When BaNiSn (No. 12) is calculated with r2SCAN, the formation energy is -0.5 eV/atom. We ran r2SCAN on Y<sub>4</sub>SbPS<sub>2</sub> (No. 10) and found that its unscreened plasma energy of the conduction electrons is 4.02 eV, its minimum unscreened ħω_p over polarizations is 3.66 eV, its ħω of the lowest plasmon is 1.64 eV, its width Δ(ħω) of the transparency band above the plasmon is 0.00 eV, its absorptance averaged over the solar spectrum in the opaque limit is 58 % and its visible transmittance T<sub>vis</sub> at a film thickness of 10 nm is 61 %.